Calculated properties

Compound; Symmetry; Case; Method; Remark; Result
Si; Fd-3m; interstitial N at the 90° Shockley partial, Burgers vector 1/6⟨112⟩, line along ⟨110⟩, glide plane (111), core structure: glide set, with the single-period reconstruction, one defect per 15.4 Å of line; HSE06 on r²SCAN geometries; not checked against measurements; "thermodynamically stable defect charge state at the core, midgap Fermi level 0.00 e; ground-state charge of the defect in bulk material away from the dislocation, EF at the middle of the band gap 0.00 e; (+1/0) transition level above the bulk valence band maximum for the defect at the dislocation core 0.14 eV; (0/-1) transition level above the bulk valence band maximum for the defect at the dislocation core 0.68 eV; charge transition level ε(+1/0) in the bulk, relative to the VBM 0.52 eV; charge transition level ε(0/-1) in the bulk, relative to the VBM 0.87 eV"
an extra In atom in amorphous silicon oxycarbide with 9% C and no H; -; Fermi level at mid-gap; DD-PBE0 on r²SCAN geometries; "not checked against measurements; the glass is a bond-switching model"; lowest-energy charge state 1 e
Ge; Fd-3m; Ge vacancy at the 90° Shockley partial, Burgers vector 1/6⟨112⟩, line along ⟨110⟩, glide plane (111), core structure: glide set, with the double-period reconstruction, one defect per 16.1 Å of line; HSE06 on r²SCAN geometries; "not checked against measurements; an electronic state is unsure"; "thermodynamically stable defect charge state at the core, midgap Fermi level -1 e; ground-state charge of the defect in bulk material away from the dislocation, EF at the middle of the band gap -2 e; (0/-1) transition level above the bulk valence band maximum for the defect at the dislocation core 0.32 eV; (-1/-2) transition level above the bulk valence band maximum for the defect at the dislocation core 0.47 eV; charge transition level ε(0/-1) in the bulk, relative to the VBM 0.23 eV; charge transition level ε(-1/-2) in the bulk, relative to the VBM 0.34 eV"
an extra Co atom in amorphous SiOCN with 11% H; -; Fermi level at mid-gap; PBEsol on r²SCAN geometries; "not checked against measurements; the glass is a bond-switching model; this method may prefer other sites"; lowest-energy charge state 0.00 e
an extra Mo atom in silicon-rich hydrogenated amorphous silicon nitride (SiN:H) with 13% H; -; Fermi level at mid-gap; HSE06 on r²SCAN geometries; "not checked against measurements; the glass is a bond-switching model; no lower charge was tried"; lowest-energy charge state 0.00 e
single interstitial Rb atom in a-SiO2; -; Fermi energy at midgap; HSE06 on r²SCAN geometries; "not checked against measurements; a learned potential made the glass"; lowest-energy charge state 1 e
single interstitial Mg atom in a-TiO2; -; Fermi energy at midgap; DFT (r2SCAN); "not checked against measurements; a learned potential made the glass"; lowest-energy charge state 2 e
additional Li atom in carbon-doped oxide (SiCOH) with one methyl per Si atom; -; Fermi energy at midgap; PBEsol on r²SCAN geometries; "not checked against measurements; the glass is a bond-switching model"; lowest-energy charge state 1 e
an extra Mo atom in amorphous Zn2SiO4; -; Fermi level at mid-gap; DFT (r2SCAN); "not checked against measurements; a learned potential made the glass; a higher charge may be more stable"; lowest-energy charge state 3 e
SiC; P63mc; Ti on Si's site at the Si core of the basal 30° Shockley partial, 4H polytype, Burgers vector 1/3⟨1-100⟩, line along ⟨11-20⟩, glide plane (0001), core structure: glide set, with its core atoms paired along the line, one defect per 12.3 Å of line; HSE06 on r²SCAN geometries; not checked against measurements; "thermodynamically stable defect charge state at the core, midgap Fermi level 0.00 e; ground-state charge of the defect in bulk material away from the dislocation, EF at the middle of the band gap 0.00 e; (+2/0) transition level above the bulk valence band maximum for the defect at the dislocation core 0.79 eV; (0/-1) transition level above the bulk valence band maximum for the defect at the dislocation core 2.55 eV; charge transition level ε(0/-1) in the bulk, relative to the VBM 3.00 eV"
single interstitial Cu atom in a-Ta2O5; -; Fermi energy at midgap; PBEsol on r²SCAN geometries; "not checked against measurements; a learned potential made the glass"; lowest-energy charge state 1 e
extra Al atom in low-density amorphous SiO2; -; Fermi energy at midgap; HSE06 on r²SCAN geometries; "not checked against measurements; the glass is a bond-switching model; a higher charge may be more stable"; lowest-energy charge state 1 e